DFT results

With r2SCAN+rVV10, we obtain for an atomically thin sheet of Nb3WTe6S2 an average DOS within approximately ±0.4 eV of the Fermi level of 0.481 states/eV per atom.

Calculations on the (10-10) facet of CaAgP (P-62m) (12.0 Å film) with DFT (PBEsol) (remark: doubtful) yield a workfunction of 2.5 eV.

Calculations on the (11-20) facet of TiHfCN (R3m) (6.3 Å film) with r2SCAN+SOC yield a calculated band gap of 0.0 eV.

With r2SCAN+D3(BJ)-ATM, we obtain for a neutral Pt vacancy in YPtGa3 (I-4m2) (25-atom cell, from the pure elements) (remark: doubtful: it includes the strain energy of another functional's geometry) an energy of formation of 2.1 eV.

With DFT (PBE), we obtain for a Pb dopant on an Al site in AlBN2 (P-4m2) (1 in 8) a ΔE_sub of 8.7 eV.

Calculations on a neutral Cu monovacancy in IrCu (P-6m2) (36-atom cell) with vdW-DF-C09 yield an average DOS within approximately ±0.4 eV of the Fermi level of 1.109 states/eV per atom.

Calculations on Al3BAs4 (P-43m) with DFT (PBEsol) yield an energy of mixing ΔE_mix (reference states: BAs and AlAs, both in space group F-43m) of 132.8 meV/atom.

With DFT (PBEsol), we obtain for the (11-20) facet of TiS (P-6m2) (9.7 Å film) a surface energy σ of 2.0 J/m^2.

With DFT (PBEsol), we obtain for P substituting for S in MnS (R-3m) (1 in 14) (remark: doubtful) a M_tot per cell of 0.000 μ_B and a largest local spin magnetic moment μ_spin of 3.991 μ_B.

Calculations on a (001) surface slab of NiSi (about 11 Å thick, with Pd for the outermost Ni) with DFT (PBEsol) yield a nearest-neighbor distance averaged over all atoms of 2.278 angstrom, a thickness d from the bottommost to the topmost atom of 10.09 angstrom and a nearest-neighbor distance between a substituted site and the rest of the film of 2.405 angstrom.

Calculations on W2Se3Te (Pmn21) with DFT-LDA (remark: doubtful: it includes the strain energy of another functional's geometry) yield a heat of formation of -0.5 eV per atom.

With DFT (PBEsol), we obtain for NiAl2 (I4/mmm) an average DOS within approximately ±0.4 eV of the Fermi level of 0.276 states/eV per atom.

Calculations on the (100) facet of MgSiO3 (C2/m) (5.2 Å film) with rigid-ion Morse (force field) yield a surface energy σ of 1.2 J/m^2.

With DFT (PBE), we obtain for the (010) facet of YSc4N5 (Immm) (9.2 Å film) a surface energy σ of 1.1 J/m^2.

Calculations on a Te dopant on a Sb site in Ga3PAsSb (P3m1) (1 in 4) with r2SCAN meta-GGA yield a calculated largest eigenvalue gap in the neighborhood of the Fermi level of 0.330 eV and a calculated energy gap between occupied and unoccupied states of 0.000 eV.

With DFT (PBEsol), we obtain for TiSiGe (F222) a heat of formation of -0.6 eV per atom.

Experiment gives In (I4/mmm) a mean surface energy of 0.674 J/m² (high temperature, near melting point). With DFT (PBE), we obtain for the (111) facet of bcc In (18.7 Å film) (remark: doubtful) a surface energy σ of 0.3 J/m^2.

With r2SCAN meta-GGA, we obtain for Sc4AlN5 (C2/m) a calculated minimum direct energy gap of 1.718 eV.

With r2SCAN meta-GGA, we obtain for the (11-20) facet of YAlO3 (R-3c) (7.9 Å film) a CBM depth below vacuum of 2.1 eV.

With PBE+D3(BJ), we obtain for Bi2SeSCl2 (Pmc21) a density ρ of 6.254 g/cm3, a nearest-neighbor distance averaged over all atoms of 2.775 angstrom, a cell length a of 4.007 angstrom, a b-axis lattice constant of 10.50 angstrom, a c of 7.574 angstrom and an average distance between S and its 3 nearest neighbours of 2.700 angstrom.

Calculations on AgCuAl3 (P3m1) with WC yield an average DOS within approximately ±0.4 eV of the Fermi level of 0.299 states/eV per atom.

Calculations on the (11-20) facet of In2PAs (P3m1) (8.4 Å film) with DFT (PBE) yield a CBM depth below vacuum of 3.9 eV.

Calculations on a neutral Ge-on-Si antisite (next to 3 Ge and 1 Sn) in SnGeSi (P3m1) (24-atom cell) with r2SCAN meta-GGA yield an average displacement of first-nearest-neighbor atoms away from the defect site of 0.035 angstrom and a greatest distance moved by any host atom of 0.039 angstrom.

With r2SCAN0, we obtain for K4Mg3NiF12 (Im-3m) a largest local spin magnetic moment μ_spin of 1.824 μ_B.

Calculations on an As dopant on a Si site (next to 4 Co and 6 Ni) in CoNi3Si2 (Pmc21) (1 in 8) with r2SCAN meta-GGA yield a ΔE_sub of 1.2 eV.

With DFT (PBEsol), we obtain for a F dopant on an O site in ferroelectric NaNO2 (1 in 16) a M_tot per cell of 1 μ_B and a largest local spin magnetic moment μ_spin of 0.458 μ_B.

As measured, (In0.25Ga0.75)2O3 (alloy) has a band gap of 4.55 eV (film). With HSE06@PBE, we obtain for InGa3O6 (R3) a calculated band gap of 3.4 eV.

Calculations on the (001) facet of SrLaI4 (C2/c) (6.2 Å film) with DFT (PBEsol) (remark: doubtful: it includes the strain energy of another functional's geometry) yield a surface energy σ of 0.3 J/m^2.

Measurements on undoped OsAs2 (Pnnm) find an optical gap of 0.9 eV (300 K, direct). With DFT-LDA, we obtain for a Ge dopant on an As site in omeiite (OsAs2) (1 in 16) a calculated largest eigenvalue gap in the neighborhood of the Fermi level of 0.445 eV and a calculated energy gap between occupied and unoccupied states of 0.000 eV.

With revPBE, we obtain for Al3GaP4 (P-43m) (remark: doubtful: it includes the strain energy of another functional's geometry) an energy of mixing ΔE_mix (reference states: AlP and GaP, both in space group F-43m) of 1.099 meV/atom.

With DFT (PBE), we obtain for MgSn3Se4 (Pm-3m) a polycrystalline shear wave velocity of 2.270 km/s and an elastic Debye temperature θD of 252.3 K.

Calculations on a S dopant on a N site (site 2 of 2) in beta-Si3N4 (P63/m) (1 in 16) with DFT (PBEsol) yield a cell length a of 7.748 angstrom, a c of 2.949 angstrom, an average bond length at the dopant site (3 nearest neighbors) of 2.151 angstrom and an atomic volume change ΔΩ/Ω0 of 4.562 %.